Simulation summary

| compound | symmetry | system | functional | formation enthalpy [eV per atom] |
|---|---|---|---|---|
| Ti2MoN3 | P-3m1, trigonal | - | WC | -1.7 |
| CoPtSi4 | R-3m, rhombohedral | - | PET-OMat-S (machine-learned potential) | -0.4 |
| MgY4ScFe2 | R-3m, rhombohedral | - | SevenNet-l3i5 (machine-learned potential) | 0.2 |
| Al6Te7 | P21/m | - | DFT (PBE) | -0.3 |
| Rb3Cl2Br | P-3m1 | - | DFT (PBE) | -1.9 |
| Pd4Co2Si3 | Amm2, orthorhombic | spins ferromagnetic | DFT (PBE) | -0.5 |
| MgCu2O4 | I41/amd, tetragonal | - | DFT (PBE) | -1.1 |
| Li2ScBiS4 | C2/m | - | DFT (PBEsol) | -1.3 |